Computed values

Compound, Symmetry, Case, Method, Remark, Result
amorphous InGaZnO4 of low density (4.75 g/cm³), -, "O atom (of a hydroxyl; neighbours Ga at 1.97 Å (which has 4 O), In at 2.14 Å (5 O), Zn at 2.47 Å (4 O); H at 0.981 Å; 0.98 Å from the defect) at interstitial H (charge +1; as a hydroxyl; nearest metals Ga at 2.4 Å, In at 2.7 Å, Zn at 2.9 Å, In at 2.9 Å and Zn at 3.2 Å)", r2SCAN ΔSCF, "a learned potential made the glass; without the cell's charged background, about 0.2 eV higher per unit of positive charge", oxygen 1s core-level binding energy minus its mean value in the film without defects 2.05 eV
quartz (SiO₂), "P3₂21, no. 154", "phosphorus at the silicon position adjacent to carbon at the silicon position (P_Si–C_Si), charge +1, atom: O with 1 P at 1.47 Å, 1.5 Å from the defect", r2SCAN ΔSCF, such values missed their lab check, "EB(O 1s) − EB(O 1s, perfect crystal) -0.66 eV; initial-state contribution to the O 1s core-level shift relative to the perfect crystal -0.44 eV; screening contribution to the O 1s binding-energy shift with respect to the pristine crystal -0.22 eV"
bare (110)-oriented molybdenum surface, -, "O atom (in O2Ru; bonded to Ru, and to 3 Mo of the surface; one of 2 alike) of reacted RuO4 (split into ORu (on Mo) and 3 × O (on Mo)), coverage 0.89 per nm²", r2SCAN ΔSCF on r2SCAN+rVV10 geometries, not checked against measurements; other products may be lower, "chemical shift of the oxygen 1s binding energy relative to oxygen bonded to ruthenium in RuO₄ vapour, corrected by adding the work function of the adsorbate-free surface -4.14 eV; initial-state contribution to the O 1s core-level shift relative to O bonded to Ru in gas-phase RuO₄, with the work function of the adsorbate-free surface added -1.26 eV; screening term in ΔEB(O 1s) relative to Ru-bound O in RuO₄(g), with the adsorbate-free work function φ added to the Fermi-referenced EB -2.88 eV"
bare (110)-oriented tungsten surface, -, "O atom (bonded to C, and to W of the surface; accepting an H bond from O) of intact adsorbed hexafluoroacetylacetone (enol), coverage 0.88 per nm²", PBEsol ΔSCF on r2SCAN+rVV10 geometries, not checked against measurements, "core-level O 1s binding-energy shift (relative to O bonded to C in gaseous Hhfac, after adding the adsorbate-free surface's work function) -2.68 eV"